DFT results

LAK predicts that C4 Hf5 Si2 Ta1 (P-3m1) has a density of states within about 0.4 eV of the Fermi level of 0.254 states/eV per atom. rSCAN gives Mo1 S2 Se6 Ti3 (P3m1) (at the lattice parameters of W3MoS2Se6) a density of states within about 0.4 eV of the Fermi level of 0.275 states/eV per atom. LAK predicts that Ir1 O8 Ru3 (Cmmm) (+2% (010) biaxial strain) has a density of states within about 0.4 eV of the Fermi level of 0.497 states/eV per atom, an energy relative to the unstrained cell of 16.45 meV/atom and a mean in-plane stress, positive in tension of 11.96 GPa. r2SCAN meta-GGA predicts that Co3 Ni5 Sn4 Ti4 (P-43m) (remark: doubtful: the average over energy may be far from the value at the Fermi level itself, and can even change the other way) has a density of states within about 0.4 eV of the Fermi level of 0.838 states/eV per atom. r2SCAN meta-GGA predicts that Ag6 Au1 In4 Ni1 (Cm) (+1% (010) biaxial strain) has a density of states within about 0.4 eV of the Fermi level of 0.342 states/eV per atom, an energy relative to the unstrained cell of 1.242 meV/atom and a mean in-plane stress, positive in tension of 1.073 GPa. DFT (PBEsol) gives Al1 Ga3 In2 P6 (Cm) (remark: doubtful: the average over energy may be far from the value at the Fermi level itself, and can even change the other way) a density of states within about 0.4 eV of the Fermi level of 0.290 states/eV per atom. DFT (PBE) predicts that Se3 Te1 Ti2 (P-3m1) has a density of states within about 0.4 eV of the Fermi level of 0.396 states/eV per atom. r²SCAN+D3(BJ) gives PtP2 (P-3m1) a density of states within about 0.4 eV of the Fermi level of 0.349 states/eV per atom. revPBE predicts that Nb1 S8 W3 (P-6m2) (-1.2% (0001) biaxial strain) (remark: doubtful: the average over energy may be far from the value at the Fermi level itself, and can even change the other way) has a density of states within about 0.4 eV of the Fermi level of 0.186 states/eV per atom. DFT (PBEsol) gives H1 Mn1 O2 (I4/m) a density of states within about 0.4 eV of the Fermi level of 0.214 states/eV per atom, a largest spin moment on one atom of 3.677 μB and an energy relative to the P21/c structure of 89.21 meV/atom. LAK gives Mo1 Si8 W3 (C2/m) a density of states within about 0.4 eV of the Fermi level of 0.085 states/eV per atom. DFT (PBE) predicts that C3 Ge3 Si4 Zr2 (P3m1) has a density of states within about 0.4 eV of the Fermi level of 0.300 states/eV per atom.